DFT results

| crystal | symmetry | system | method | remark | calculated width of the largest electronic gap close to EF [eV] | calculated occupied-unoccupied gap [eV] |
|---|---|---|---|---|---|---|
| In2SeS | P3m1, #156 | neutral Se monovacancy (site 1 of 3), 36-atom supercell | r²SCAN0 | doubtful: the k-mesh, or the interpolation on it, may be too coarse | 1.906 | 1.906 |
| Ba2SrTeO6 | R-3 | - | HSE06 | - | 5.280 | 5.280 |